HSE06 ΔSCF on r²SCAN+rVV10 geometries run on OH-terminated m-HfO₂(001) (7.6 bridging OH nm⁻²), surface Hf atom (bonded to 6 O, and to Cl of the adsorbate; 1.1 Å below the adsorbate-free surface's top heavy atom; Hf-O 1.96 to 2.26 Å, Hf-adsorbate Cl 2.83 Å) beside intact adsorbed SiCl4, coverage 0.95 per nm² (remark: its lab check passed, but had no case like this; its calibration, in a metal, may not carry over; less sure for a transition metal in a compound) finished: core-level Hf 4f7/2 binding energy (from the vacuum level of the adsorbate-free surface, calibrated to one measured line) = 21.40 eV